Computed values

layered hexagonal phase of GaN with an erbium cation fraction of 41.7%, constrained to stay flat (stress-free, one quasi-random Ga28Er20N48 cell) was studied in DFT (LDA) (remark: not checked against measurements), where its lattice constant a equals 3.574 Å and its lattice constant c equals 4.676 Å.
Ca3Ir4Si4 [I-43m] (r2SCAN structure) was studied in LAK, where its mean Fermi velocity equals 3.27 ×10⁵ m/s.
polar orthorhombic (Pca21) HfO2 with Sc on 3.12% of the cation sites and F on 1.56% of the anion sites (stress-free, one quasi-random Hf31ScO63F cell, uniform polarization reversal with the polar and spacer layers swapping roles) was studied in DFT (LDA) (remark: the same calculation in r2SCAN+rVV10 missed its lab check; another path to the same state is lower; real films switch at far lower fields), where its intrinsic coercive field from the path's steepest slope (forward) equals 23.0 MV/cm and its intrinsic coercive field from the path's steepest slope (backward) equals 20.7 MV/cm.
Within optB88-vdW//rev-vdW-DF2, Ni(CO)₄ on the mixed aluminum/nickel-terminated NiAl (110) surface (remark: the same calculation in rev-vdW-DF2 missed its lab check) is found to have an adsorption energy (negative if bound) of -0.57 eV and a formation energy (against Ni(s), CH4(g), H2O(g) and H2(g)) of 7.20 eV.
gaseous SnH2(py) (name: dihydrido(pyridine)tin) was studied in ωB97M-V without VV10//ωB97X-D3(BJ) (remark: not checked against measurements), where its mean static electronic polarizability equals 17.5 Å³.
Within hybrid DFT (HSE06), a Pt atom occupying a Ga lattice site in α-gallium nitride (net spin 2 μB at charge -1 and 1 μB at charge -2) (remark: such energies were too low in their lab check) is found to have a vertical photoionization energy (electron release from charge -2) of 0.98 eV and a vertical emission energy if radiative (hole capture at charge -2) of 2.23 eV.
Within rev-vdW-DF2, solid Pd(C12H28NP2Te2)2 (C12H28NP2Te2 has SMILES CC(C)P(=[Te])(N=P([Te-])(C(C)C)C(C)C)C(C)C) (molecular crystal, space group P-1, 1 formula unit per primitive cell) is found to have a mean Pd-Te bond length of 2.627 Å, a shortest intermolecular H-H contact of 2.15 Å, a shortest intermolecular Te-H contact of 3.07 Å and a shortest intermolecular C-H contact of 2.86 Å.
Within ωB97X-D3(BJ), gaseous C6H5NHSiH2OSiH2OH is found to have a dipole moment of 1.92 D.
Slip by 1/3[112̄0] on the (0001) plane in titanium diboride [P6/mmm] (between atomic planes 1.61 Å apart) was studied in PBEsol on r2SCAN geometries (remark: not checked against measurements), where its unstable stacking fault energy (relaxed only along the normal) equals 3973 mJ/m².
aqueous [Ca(H2O)9]²⁺ (tricapped trigonal prismatic, singlet) was studied in B3LYP-D4/C-PCM with no outer waters, where its shortest bond length from Ca to water equals 2.472 Å and its longest bond length from Ca to water equals 2.677 Å.
Within ωB97M-V//ωB97X-D3(BJ), the gas-phase dissociative ionization e⁻ + PEt → P + C2H5⁺ + 2 e⁻ (remark: not checked against measurements) is found to have a thermochemical threshold energy at 0 K of 10.64 eV.
Within r2SCAN+rVV10//rev-vdW-DF2, Al(N(CH₃)₂)Cl bound to the Al termination of RuAl(100) (remark: the same calculation in rev-vdW-DF2 missed its lab check) is found to have a formation energy (against Al(s), CH4(g), NH3(g), HCl(g) and H2(g)) of -0.81 eV.